Simulation summary

reaction HI* → H* + I* on Ru(0001) precovered with 1.9 chd per nm², 1.59 nm² cell, chd: 1,3-cyclohexadiene
functional: harmonic transition-state theory on RPBE//rev-vdW-DF2
remark: the saddle is mainly another motion than the bond's breaking; the reactant is unbound in this method, so this means little
log10 k_f(200 °C) in s⁻¹: 12.9
log10 k_f(300 °C) in s⁻¹: 12.9
log10 k_f(400 °C) in s⁻¹: 12.9

breakdown of CH3CH already adsorbed on rhodium (100) into CH3* and CH*
functional: harmonic transition-state theory on rev-vdW-DF2
remark: this method missed its lab check on barriers
log10 k_f(200 °C) in s⁻¹: 3.2
log10 k_f(300 °C) in s⁻¹: 5.0
log10 k_f(400 °C) in s⁻¹: 6.2
log10 of the reverse rate constant in s⁻¹ at 300 °C, per site at unit coverages: 0.3

the reaction IrF6* → IrF5* + F* on Ir(211) precovered with 3.7 Si per nm², 1.09 nm² cell
functional: harmonic transition-state theory on r2SCAN+rVV10//rev-vdW-DF2
remark: the same calculation in rev-vdW-DF2 missed its lab check on clean surfaces' barriers; it may split as it lands; may be too fast, as any rise to the separated fragments isn't counted; further bonds break past the saddle
log10 k_f(200 °C) in s⁻¹: 12.3
log10 k_f(300 °C) in s⁻¹: 12.4
log10 k_f(400 °C) in s⁻¹: 12.4

step Al(CH3)2Cl* + CuI* → Al(CH3)2ClI* + Cu* on θ-CuAl2(101) terminated by Al/Cu
functional: harmonic transition-state theory on r2SCAN+rVV10//rev-vdW-DF2
remark: the same calculation in rev-vdW-DF2 missed its lab check on barriers; only an estimate, as no saddle converged; further bonds break past the saddle
log10 of the forward rate constant in s⁻¹ at 200 °C, per site at unit coverages: 3.6
log10 of the forward rate constant in s⁻¹ at 300 °C, per site at unit coverages: 5.0
log10 of the forward rate constant in s⁻¹ at 400 °C, per site at unit coverages: 6.0
log10 of the reverse rate constant in s⁻¹ at 300 °C, per site at unit coverages: 10.1

dissociation of adsorbed SiCl3CH3 into adsorbed SiCl2CH3 and Cl on Mo/Si-terminated tetragonal MoSi2(110)
functional: harmonic transition-state theory on RPBE//rev-vdW-DF2
remark: the saddle has no imaginary mode on a rigid slab
log10 k_f(200 °C) in s⁻¹: 7.5
log10 k_f(300 °C) in s⁻¹: 8.3
log10 k_f(400 °C) in s⁻¹: 8.9
log10 of the reverse rate constant in s⁻¹ at 300 °C, per site at unit coverages: 4.5
log10 of the reaction probability per gas-surface collision at 300 °C: -6.9

reaction Mo(C6H6)2* → Mo(cyclo[CCHCHCHCHCH])(C6H6)* + H* on Mo(321) precovered with 10.8 H per nm², cell cross-section 1.67 nm^2
functional: harmonic transition-state theory on rev-vdW-DF2
remark: this method missed its lab check on clean surfaces' barriers; an adsorbate's ring lies on the surface, and has nearly left its metal; may be too fast, as any rise to the separated fragments isn't counted
log10 k_f(200 °C) in s⁻¹: 8.1
log10 k_f(300 °C) in s⁻¹: 8.9
log10 k_f(400 °C) in s⁻¹: 9.4

the reaction ZrBr4* + Al* → ZrBr3* + AlBr* on Al-terminated D023-ZrAl3(110)
functional: harmonic transition-state theory on optB88-vdW//rev-vdW-DF2
remark: the same calculation in rev-vdW-DF2 missed its lab check on barriers; the saddle is only one stage's, and another may be higher; the barrier may be too low, as DFT didn't follow the whole path; DFT didn't follow the whole path
log10 of the forward rate constant in s⁻¹ at 200 °C, per site at unit coverages: 2.8
log10 of the forward rate constant in s⁻¹ at 300 °C, per site at unit coverages: 4.6
log10 of the forward rate constant in s⁻¹ at 400 °C, per site at unit coverages: 5.8
log10 of the reverse rate constant in s⁻¹ at 300 °C, per site at unit coverages: 10.0

surface reaction Hf(NH)Cl3* + H* ⟶ Hf(NH)Cl2* + HCl* on the Hf/N-terminated HfN(100) slab
functional: harmonic transition-state theory on optB88-vdW//rev-vdW-DF2
remark: the same calculation in rev-vdW-DF2 missed its lab check on barriers; freeing the products takes more than this barrier; the path's real top is probably higher; only an estimate, as no saddle converged; a reactant or product has no intact minimum
log10 of the forward rate constant in s⁻¹ at 200 °C, per site at unit coverages: -20.3
log10 of the forward rate constant in s⁻¹ at 300 °C, per site at unit coverages: -14.3
log10 of the forward rate constant in s⁻¹ at 400 °C, per site at unit coverages: -10.0